With PBEsol at r²SCAN's lattice, we obtain for N on O's site next to N on O's site in cubic Y2O3 [Ia-3] (charge +1, C2 symmetry) a N-N bond distance at the defect site of 1.373 Å. With PBEsol at r²SCAN's lattice, we obtain for the B_Si–N_O pair in Si2N2O [Cmc21] (q = +2, point group C1) (remark: the ground state's spin is unsure) a N-N bond distance at the defect site of 1.285 Å and a defect bond length d_B-N (shortest) of 1.386 Å.